MnKSe₂ (I-4m2) | r2SCAN | ρ 3.92 g/cm³ | decomposition energy (negative if stable) 115 meV atom⁻¹ | atomisation energy per atom 3.26 eV/atom | electronic DOS g(E_F) 0.40 per eV per atom
K2NbO3(OH) (Cm) | r2SCAN | ρ 3.63 g/cm³ | atomisation energy per atom 4.99 eV/atom
Ga₃La₂Ge₄ (Cmce) | r2SCAN | ρ 6.76 g/cm³ | decomposition energy (negative if stable) 86 meV atom⁻¹ | atomisation energy per atom 4.04 eV/atom | electronic DOS g(E_F) 0.25 per eV per atom
Ti3CN2 (P63/mmc) | r2SCAN | ρ 5.16 g/cm³ | decomposition energy (negative if stable) 129 meV atom⁻¹ | atomisation energy per atom 6.74 eV/atom | electronic DOS g(E_F) 0.32 per eV per atom
InPS₄ (Cmcm) | optB86b-vdW | ρ 3.21 g/cm³ | decomposition energy (negative if stable) 35 meV atom⁻¹; vs measured: InPS4 (tetragonal, I-4): density = 3.177 g/cm³ (calculated from X-ray cell)
Ba₂H₂ICl (P4mm) | r2SCAN+rVV10 | ρ 4.56 g/cm³ | decomposition energy (negative if stable) 29 meV atom⁻¹ | atomisation energy per atom 3.63 eV/atom
W₂ThO₈ (I-4) | r2SCAN | ρ 7.55 g/cm³ | decomposition energy (negative if stable) 43 meV atom⁻¹ | atomisation energy per atom 6.84 eV/atom
ZnCdS₂ (I-42d) | r2SCAN | ρ 4.51 g/cm³ | decomposition energy (negative if stable) 8 meV atom⁻¹ | atomisation energy per atom 3.00 eV/atom
TlAu (Fm-3m) | r2SCAN+rVV10 | ρ 13.71 g/cm³ | decomposition energy (negative if stable) 70 meV atom⁻¹ | atomisation energy per atom 3.05 eV/atom | electronic DOS g(E_F) 0.30 per eV per atom
ZnSe | r2SCAN | ρ 5.27 g/cm³ | decomposition energy (negative if stable) -527 meV atom⁻¹ | atomisation energy per atom 2.85 eV/atom; vs measured: density = 5.27 g/cm³ (Irtran 4), cohesive energy = 2.58 eV per atom (bulk 3D crystal)
CaF2-type UN₂ | r2SCAN | ρ 12.12 g/cm³ | atomisation energy per atom 6.57 eV/atom; vs measured: density = 11.73 g/cm³ (cubic, theoretical (full) density)
Ni₂SiS₃ (Imm2) | PBEsol | ρ 4.26 g/cm³ | electronic DOS g(E_F) 0.68 per eV per atom